crystal  symmetry  functional  result
Ho(TeO3)Cl  Pnma  DFT (r2SCAN)  rms displacement along one axis at 0 K (Ho) 0.033 Å; rms displacement along one axis at 0 K (Te) 0.037 Å; rms displacement along one axis at 0 K (Cl) 0.067 Å; rms displacement along one axis at 0 K (O) 0.065 Å
AuRhS2  R-3m  DFT (r2SCAN)  rms displacement along one axis at 0 K (Au) 0.040 Å; rms displacement along one axis at 0 K (Rh) 0.031 Å; rms displacement along one axis at 0 K (S) 0.043 Å
Cd4TeSe2S  I-42m  r²SCAN+rVV10  rms displacement along one axis at 0 K (Cd) 0.048 Å; rms displacement along one axis at 0 K (Te) 0.042 Å; rms displacement along one axis at 0 K (Se) 0.046 Å; rms displacement along one axis at 0 K (S) 0.054 Å
Al2S3  R-3c  DFT (r2SCAN)  rms displacement along one axis at 0 K (Al) 0.051 Å; rms displacement along one axis at 0 K (S) 0.047 Å
EuMgH4  Cmc21  DFT (r2SCAN)  rms displacement along one axis at 0 K (Eu) 0.040 Å; rms displacement along one axis at 0 K (Mg) 0.057 Å; rms displacement along one axis at 0 K (H) 0.146 Å
delafossite CuRhO2  -  DFT (r2SCAN)  rms displacement along one axis at 0 K (Cu) 0.049 Å; rms displacement along one axis at 0 K (Rh) 0.029 Å; rms displacement along one axis at 0 K (O) 0.049 Å
Ta4CoP  P4/mcc  DFT (r2SCAN)  rms displacement along one axis at 0 K (Ta) 0.028 Å; rms displacement along one axis at 0 K (Co) 0.035 Å; rms displacement along one axis at 0 K (P) 0.043 Å
SrMgNi(PO4)2  P-1  r²SCAN+U  rms displacement along one axis at 0 K (Sr) 0.041 Å; rms displacement along one axis at 0 K (Mg) 0.054 Å; rms displacement along one axis at 0 K (Ni) 0.040 Å; rms displacement along one axis at 0 K (P) 0.040 Å; rms displacement along one axis at 0 K (O) 0.057 Å
La2NTeF  I-4m2  DFT (r2SCAN)  rms displacement along one axis at 0 K (La) 0.035 Å; rms displacement along one axis at 0 K (N) 0.059 Å; rms displacement along one axis at 0 K (Te) 0.042 Å; rms displacement along one axis at 0 K (F) 0.057 Å
pyrochlore Eu2Sn2O7  -  DFT (r2SCAN)  rms displacement along one axis at 0 K (Eu) 0.031 Å; rms displacement along one axis at 0 K (Sn) 0.029 Å; rms displacement along one axis at 0 K (O) 0.055 Å
SrGa2P2  P63/mmc  DFT (r2SCAN)  rms displacement along one axis at 0 K (Sr) 0.042 Å; rms displacement along one axis at 0 K (Ga) 0.043 Å; rms displacement along one axis at 0 K (P) 0.049 Å
CsCl-type TlI  Pm-3m  r²SCAN+rVV10  rms displacement along one axis at 0 K (Tl) 0.052 Å; rms displacement along one axis at 0 K (I) 0.051 Å
Ba4Mn3O10  Cmce  r²SCAN+U  rms displacement along one axis at 0 K (Ba) 0.036 Å; rms displacement along one axis at 0 K (Mn) 0.035 Å; rms displacement along one axis at 0 K (O) 0.058 Å
Ba3AgUS6  R-3c  r²SCAN+rVV10  rms displacement along one axis at 0 K (Ag) 0.082 Å; rms displacement along one axis at 0 K (Ba) 0.041 Å; rms displacement along one axis at 0 K (U) 0.030 Å; rms displacement along one axis at 0 K (S) 0.058 Å
CsSmO2  P63/mmc  DFT (r2SCAN)  rms displacement along one axis at 0 K (Cs) 0.041 Å; rms displacement along one axis at 0 K (Sm) 0.032 Å; rms displacement along one axis at 0 K (O) 0.060 Å
K2Zn4Mn2Si4O15  Imm2  r²SCAN+U  rms displacement along one axis at 0 K (K) 0.062 Å; rms displacement along one axis at 0 K (Zn) 0.042 Å; rms displacement along one axis at 0 K (Mn) 0.045 Å; rms displacement along one axis at 0 K (Si) 0.043 Å; rms displacement along one axis at 0 K (O) 0.062 Å
BaLa2CoS5  I4/mcm  DFT (r2SCAN)  rms displacement along one axis at 0 K (Ba) 0.043 Å; rms displacement along one axis at 0 K (La) 0.036 Å; rms displacement along one axis at 0 K (Co) 0.045 Å; rms displacement along one axis at 0 K (S) 0.056 Å
Sc5Hf3N8  R-3m  DFT (r2SCAN)  rms displacement along one axis at 0 K (Sc) 0.038 Å; rms displacement along one axis at 0 K (Hf) 0.026 Å; rms displacement along one axis at 0 K (N) 0.050 Å
Ca3FeRhO6  R-3c  r²SCAN+U  rms displacement along one axis at 0 K (Ca) 0.047 Å; rms displacement along one axis at 0 K (Fe) 0.039 Å; rms displacement along one axis at 0 K (Rh) 0.029 Å; rms displacement along one axis at 0 K (O) 0.058 Å
BaAlSiH  P3m1  DFT (r2SCAN)  rms displacement along one axis at 0 K (Ba) 0.039 Å; rms displacement along one axis at 0 K (Al) 0.053 Å; rms displacement along one axis at 0 K (Si) 0.054 Å; rms displacement along one axis at 0 K (H) 0.133 Å
IrF3  R-3c  DFT (r2SCAN)  rms displacement along one axis at 0 K (Ir) 0.028 Å; rms displacement along one axis at 0 K (F) 0.058 Å
Ti3Al  P63/mmc  DFT (r2SCAN)  rms displacement along one axis at 0 K (Ti) 0.043 Å; rms displacement along one axis at 0 K (Al) 0.049 Å
NaFeAs  P4/nmm  DFT (r2SCAN)  rms displacement along one axis at 0 K (Na) 0.069 Å; rms displacement along one axis at 0 K (Fe) 0.045 Å; rms displacement along one axis at 0 K (As) 0.042 Å
CaSeO4  Cmce  DFT (r2SCAN)  rms displacement along one axis at 0 K (Ca) 0.049 Å; rms displacement along one axis at 0 K (Se) 0.037 Å; rms displacement along one axis at 0 K (O) 0.064 Å
gaspéite (NiCO3)  -  r²SCAN+U  rms displacement along one axis at 0 K (Ni) 0.039 Å; rms displacement along one axis at 0 K (C) 0.047 Å; rms displacement along one axis at 0 K (O) 0.053 Å
AgInCr4Se8  F-43m  DFT (r2SCAN)  rms displacement along one axis at 0 K (Ag) 0.045 Å; rms displacement along one axis at 0 K (In) 0.039 Å; rms displacement along one axis at 0 K (Cr) 0.043 Å; rms displacement along one axis at 0 K (Se) 0.041 Å
VBSe3  R-3  r²SCAN+rVV10  rms displacement along one axis at 0 K (V) 0.046 Å; rms displacement along one axis at 0 K (B) 0.059 Å; rms displacement along one axis at 0 K (Se) 0.041 Å
Na2Cu(NO3)4  P21/c  DFT (r2SCAN)  rms displacement along one axis at 0 K (Na) 0.075 Å; rms displacement along one axis at 0 K (Cu) 0.049 Å; rms displacement along one axis at 0 K (N) 0.061 Å; rms displacement along one axis at 0 K (O) 0.077 Å
InO  I4/mmm  DFT (r2SCAN)  rms displacement along one axis at 0 K (In) 0.036 Å; rms displacement along one axis at 0 K (O) 0.056 Å
Sr(NO3)2  Pa-3  DFT (r2SCAN)  rms displacement along one axis at 0 K (Sr) 0.046 Å; rms displacement along one axis at 0 K (N) 0.058 Å; rms displacement along one axis at 0 K (O) 0.073 Å
cubic double perovskite Ba2ZnWO6  -  DFT (r2SCAN)  rms displacement along one axis at 0 K (Ba) 0.035 Å; rms displacement along one axis at 0 K (Zn) 0.043 Å; rms displacement along one axis at 0 K (W) 0.026 Å; rms displacement along one axis at 0 K (O) 0.058 Å
NiGaV3Se8  R3m  DFT (r2SCAN)  rms displacement along one axis at 0 K (Ni) 0.046 Å; rms displacement along one axis at 0 K (Ga) 0.042 Å; rms displacement along one axis at 0 K (V) 0.045 Å; rms displacement along one axis at 0 K (Se) 0.042 Å